{"compound": "Mg4Pd3In", "space_group": "#123", "system": "+2.4% uniaxial deformation along [001]", "method": "optB88-vdW", "electronic DOS in a window of about ±0.2 eV centered on the Fermi energy [states/eV per atom]": 0.316}
{"compound": "Fe2PtNi5", "space_group": "Cmmm", "system": "+1% biaxial strain in the (001) plane", "method": "DFT (PBEsol)", "electronic DOS in a window of about ±0.2 eV centered on the Fermi energy [states/eV per atom]": 0.794, "spin polarization near the Fermi level [%]": -59.70, "largest local spin magnetic moment μ_spin [μ_B]": 2.915, "strain-induced change in total energy [meV per atom]": 1.737, "direction-averaged in-plane stress σ_ip (positive for tension) [GPa]": 2.532}
{"compound": "HfW2Se4Te2", "space_group": "#156", "method": "r2SCAN+rVV10", "electronic DOS in a window of about ±0.2 eV centered on the Fermi energy [states/eV per atom]": 0.354}
{"compound": "Ta8Co", "space_group": "#139", "system": "biaxial ε_∥ = -3%, (001) plane", "method": "r2SCAN+rVV10", "electronic DOS in a window of about ±0.2 eV centered on the Fermi energy [states/eV per atom]": 0.786, "strain-induced change in total energy [meV per atom]": 30.67, "direction-averaged in-plane stress σ_ip (positive for tension) [GPa]": -10.12}
{"compound": "PtAuAg2", "space_group": "#166", "system": "-2.4% uniaxial deformation along [0001]", "method": "BEEF-vdW", "electronic DOS in a window of about ±0.2 eV centered on the Fermi energy [states/eV per atom]": 0.345, "avg. Fermi velocity v_F [10⁵ m/s]": 9.461}
{"compound": "Y3Te2S2", "space_group": "C2/m", "method": "DFT (PBEsol)", "electronic DOS in a window of about ±0.2 eV centered on the Fermi energy [states/eV per atom]": 0.384}
{"compound": "InYSe2", "space_group": "#15", "system": "at the lattice parameters of InBiSe2", "method": "r2SCAN meta-GGA", "electronic DOS in a window of about ±0.2 eV centered on the Fermi energy [states/eV per atom]": 0.224}
{"compound": "HfNbF6", "space_group": "#225", "method": "SCAN", "remark": "doubtful: a missing or small moment may come from starting with too little spin, or none", "electronic DOS in a window of about ±0.2 eV centered on the Fermi energy [states/eV per atom]": 1.334}
{"compound": "K2TaAlO6", "space_group": "#225", "system": "-3% uniaxial deformation along [001]", "method": "r2SCAN+SOC", "electronic DOS in a window of about ±0.2 eV centered on the Fermi energy [states/eV per atom]": 0.587, "strain-induced change in total energy [meV per atom]": 9.742, "uniaxial tensile stress (negative in compression) [GPa]": -9.221}
{"compound": "purple plague (AuAl2)", "system": "biaxial ε_∥ = -1%, (111) plane", "method": "DFT (PBEsol)", "electronic DOS in a window of about ±0.2 eV centered on the Fermi energy [states/eV per atom]": 0.301, "avg. Fermi velocity v_F [10⁵ m/s]": 10.84, "strain-induced change in total energy [meV per atom]": 1.992, "direction-averaged in-plane stress σ_ip (positive for tension) [GPa]": -1.736}
{"compound": "Au2CuIn", "space_group": "#225", "method": "PBEsol+D3", "electronic DOS in a window of about ±0.2 eV centered on the Fermi energy [states/eV per atom]": 0.267, "avg. Fermi velocity v_F [10⁵ m/s]": 13.18}
{"compound": "TiNb2TaC4", "space_group": "#10", "system": "at the lattice parameters of TiW2TaC4", "method": "BEEF-vdW", "electronic DOS in a window of about ±0.2 eV centered on the Fermi energy [states/eV per atom]": 0.331}
{"compound": "ScMn2Al4", "space_group": "#139", "system": "at the lattice parameters of ScMn2Ga4", "method": "HISS", "electronic DOS in a window of about ±0.2 eV centered on the Fermi energy [states/eV per atom]": 0.376, "spin polarization near the Fermi level [%]": -18.07, "largest local spin magnetic moment μ_spin [μ_B]": 4.083}
{"compound": "ordered TiCoPdGa0.5Al0.5", "space_group": "#115", "method": "r2SCAN meta-GGA", "electronic DOS in a window of about ±0.2 eV centered on the Fermi energy [states/eV per atom]": 0.351, "spin polarization near the Fermi level [%]": 48.10, "largest local spin magnetic moment μ_spin [μ_B]": 1.636}
{"compound": "CuBi", "space_group": "#51", "system": "biaxial ε_∥ = +2%, (001) plane", "method": "HSE06+D3(BJ)", "remark": "doubtful", "electronic DOS in a window of about ±0.2 eV centered on the Fermi energy [states/eV per atom]": 0.244}
{"compound": "ScTaMo4", "space_group": "#12", "method": "DFT (PBEsol)", "electronic DOS in a window of about ±0.2 eV centered on the Fermi energy [states/eV per atom]": 0.732}